DFT results

Task: estimate the RPBE-D3//r2SCAN+rVV10 result for BCl3/GaN(0001), H on 3/4 of the outermost Ga atoms (molecularly adsorbed at 0.95 per nm²) (remark: not checked against measurements; the slab has an unscreened polarization field; a bond of the surface opens).
Answer: electronic adsorption energy ΔE_ads, exothermic negative -1.53 eV